Calculated properties

- bare Cu(111) slab, I atom (in ISi; bonded to Si) of reacted SiI4 (split into ISi (on Cu) and 3 × I (on Cu)), θ = 1.14 nm⁻²: r²SCAN on r²SCAN+rVV10 geometries (remark: other products may be lower; a charge-transfer final state, so the main line may lie higher) Bader charge of I (with the core hole, counting its charge) 0.00 e, adsorbate's gain of Bader electrons with the core hole (which overstates the charge transfer) 0.97
- Rh in Fm-3m, interstitial I, another low site, I takes a site of Rh and pushes that atom out, I next to 9 Rh, host Rh displaced off the lattice sites, 0.56 Å from the nearest ideal Rh site: r2SCAN Bader charge of I 0.37 e, Bader volume of I 16.0 Å³